Formula & System & Method & Remark & ¹⁷O quadrupolar coupling constant C_Q [MHz] & EFG asymmetry parameter η \\
\hline
melt-quenched amorphous InGaZnO$_4$ (quench rate 270 K/ps) & O atom (bonded to 2 Ga and 2 Zn; 3.51 Å from the defect) at an O vacancy (charge +2; the missing O was bonded to 2 Ga and 1 Zn; nearest metals Ga at 2.1 Å, Ga at 2.7 Å, Zn at 2.7 Å, Ga at 3.4 Å and Zn at 3.9 Å) & r2SCAN & such values missed their lab check; a learned potential made the glass & 1.81 & 0.83 \\